DFT results

compound & symmetry & theory & result \\
\hline
RbYPuBr6 & P-31c & r²SCAN+rVV10 & Y atomic magnetic moment μ(Y) 0.06 μ_B; Pu atomic magnetic moment μ(Pu) 5.47 μ_B \\
LaYAc2O6 & P21/c & r²SCAN & electric field gradient (EFG) V$_{zz}$ at actinium nuclei -35.3 ×10²¹ V/m²; Ac-site field-gradient asymmetry parameter 0.72 \\
GaIn$_2$I$_5$ & Cm, no. 8 & r²SCAN+rVV10 & mean Bader charge on indium atoms 0.64 e; mean Bader charge on gallium atoms 1.04 e; mean Bader charge on iodine atoms -0.46 e \\
Sr$_3$KBr$_7$ & Cmcm, no. 63 & r²SCAN+rVV10 shifted to the HSE06 gap & long-wavelength index of refraction 1.71; ε$_∞$ 2.94; refractive index at a wavelength of 589 nm 1.74; birefringence in the long-wavelength limit 0.008; birefringence at a wavelength of 589 nm 0.008; Abbe number V$_d$ 36 \\